Calculated properties

| formula | system | method | remark | result |
|---|---|---|---|---|
| oxygen interstitial in melt-quenched amorphous InGaZnO<sub>4</sub> (3 K/ps) | at a site where it rests at charge 0 as a peroxide ion, with O bonded to Ga at 1.89 Å, In at 2.19 Å, and O bonded to Zn at 1.96 Å, In at 2.25 Å, Ga at 2.33 Å | HSE06 (relaxed in HSE06) | a learned potential made the glass; not checked against measurements, and a related check on crystals missed; one site in one model | effective correlation energy U_eff -0.72 eV |
| Si vacancy near the interface of SiO2 on the polar faces of 4H-SiC (model 4) | in 4H-SiC at a depth of 3.8 Å from its C-face (000-1) interface with SiO<sub>2</sub> (no. 2), 4 C in the site's first shell | TASK | one site in one model; the same calculation in HSE06 missed its lab check | effective Hubbard correlation energy U of the defect at charge -2 0.52 eV; effective Hubbard correlation energy U of the defect at charge -3 0.51 eV |